DFT results

| compound | space group | case | method | calculated band gap [eV] |
|---|---|---|---|---|
| Ag2Au2SnGeO4 | C2 | 1 + 1 superlattice | HSE06 | 1.69 |
| TaMoRu2Si2 | Pmm2 | m/n superlattice, m = 2, n = 2 | r²SCAN | 0.00 |